HSE06+D3(BJ) run on triclinic C20Br14N4 [P-1], under an applied pressure of 3 GPa (remark: doubtful) finished: orientationally averaged effective hole mass (harmonic average) = 1.761 m₀
hybrid DFT (HSE06) run on rhombohedral PbNiC2O6 [R-3m], under an applied pressure of 7.5 GPa (remark: doubtful) finished: orientationally averaged effective hole mass (harmonic average) = 1.526 m₀
rev-vdW-DF2 run on monoclinic GeS2 [P21/c], same cell size and shape as SiS2 finished: orientationally averaged effective hole mass (harmonic average) = 0.657 m₀
HLE17 run on monoclinic InAl7P2As6 [Pm] finished: orientationally averaged effective hole mass (harmonic average) = 0.304 m₀